Crystal, Symmetry, Functional, Result
A-phase vanadium dioxide, P4/ncc, r2SCAN+U, mean on site force constant (V) 442 N/m; mean on site force constant (O) 233 N/m
tilasite (CaMg(AsO4)F), -, DFT-r2SCAN, mean on site force constant (Ca) 115 N/m; mean on site force constant (Mg) 195 N/m; mean on site force constant (As) 815 N/m; mean on site force constant (O) 262 N/m; mean on site force constant (F) 149 N/m
KLiMnO2, C2/m, r2SCAN+U, mean on site force constant (K) 44 N/m; mean on site force constant (Li) 92 N/m; mean on site force constant (Mn) 178 N/m; mean on site force constant (O) 134 N/m
ScCrN2, R-3m, DFT-r2SCAN, mean on site force constant (Sc) 263 N/m; mean on site force constant (Cr) 248 N/m; mean on site force constant (N) 245 N/m
A15 Ti3Pt, -, DFT-r2SCAN, mean on site force constant (Ti) 127 N/m; mean on site force constant (Pt) 153 N/m
Y(HCO2)3, R3m, DFT-r2SCAN, mean on site force constant (Y) 192 N/m; mean on site force constant (H) 228 N/m; mean on site force constant (C) 940 N/m; mean on site force constant (O) 428 N/m
HfIr3, Pm-3m, DFT-r2SCAN, mean on site force constant (Hf) 222 N/m; mean on site force constant (Ir) 226 N/m
HoIrGe2, Immm, DFT-r2SCAN, mean on site force constant (Ho) 102 N/m; mean on site force constant (Ir) 224 N/m; mean on site force constant (Ge) 161 N/m
NaTl3Cu4Te2O12, C2/m, DFT-r2SCAN, mean on site force constant (Na) 50 N/m; mean on site force constant (Tl) 36 N/m; mean on site force constant (Cu) 201 N/m; mean on site force constant (Te) 664 N/m; mean on site force constant (O) 196 N/m
CsV3O6(SeO3)2, P63, DFT-r2SCAN, mean on site force constant (Cs) 30 N/m; mean on site force constant (V) 593 N/m; mean on site force constant (Se) 522 N/m; mean on site force constant (O) 250 N/m
BiZnInS4, Imma, DFT-r2SCAN, mean on site force constant (Bi) 123 N/m; mean on site force constant (Zn) 71 N/m; mean on site force constant (In) 104 N/m; mean on site force constant (S) 103 N/m
Na3TlBr6, P21/c, r2SCAN+rVV10, mean on site force constant (Na) 25 N/m; mean on site force constant (Tl) 117 N/m; mean on site force constant (Br) 47 N/m
Cr5Ge3, I4/mcm, DFT-r2SCAN, mean on site force constant (Cr) 95 N/m; mean on site force constant (Ge) 134 N/m
scheelite-type CaZnF4, -, DFT-r2SCAN, mean on site force constant (Ca) 146 N/m; mean on site force constant (Zn) 194 N/m; mean on site force constant (F) 107 N/m
BaPt2O6, P-31m, DFT-r2SCAN, mean on site force constant (Ba) 68 N/m; mean on site force constant (Pt) 682 N/m; mean on site force constant (O) 214 N/m
Ti2VO6, Pnnm, r2SCAN+U, mean on site force constant (Ti) 312 N/m; mean on site force constant (V) 349 N/m; mean on site force constant (O) 217 N/m
Bi3Ga5O12, Ia-3d, DFT-r2SCAN, mean on site force constant (Bi) 163 N/m; mean on site force constant (Ga) 304 N/m; mean on site force constant (O) 191 N/m
HfP2Se6, R3, r2SCAN+rVV10, mean on site force constant (Hf) 188 N/m; mean on site force constant (P) 297 N/m; mean on site force constant (Se) 126 N/m
Ba3NiON2, P4/mmm, DFT-r2SCAN, mean on site force constant (Ba) 79 N/m; mean on site force constant (Ni) 270 N/m; mean on site force constant (O) 46 N/m; mean on site force constant (N) 158 N/m
ordered Zr0.25Ti0.75N, Pm-3m, DFT-r2SCAN, mean on site force constant (Zr) 338 N/m; mean on site force constant (Ti) 150 N/m; mean on site force constant (N) 217 N/m
magnesium boron nitride, P4/mmm, DFT-r2SCAN, mean on site force constant (Mg) 150 N/m; mean on site force constant (B) 578 N/m; mean on site force constant (N) 316 N/m
La3In5O12, Ia-3d, DFT-r2SCAN, mean on site force constant (La) 167 N/m; mean on site force constant (In) 287 N/m; mean on site force constant (O) 166 N/m
MnC4H4O4·4H2O, P-1, r2SCAN+U+rVV10, mean on site force constant (Mn) 151 N/m; mean on site force constant (H) 243 N/m; mean on site force constant (C) 846 N/m; mean on site force constant (O) 476 N/m
ordered Hg0.2Cd0.8S, R3m, r2SCAN+rVV10, mean on site force constant (Hg) 72 N/m; mean on site force constant (Cd) 98 N/m; mean on site force constant (S) 124 N/m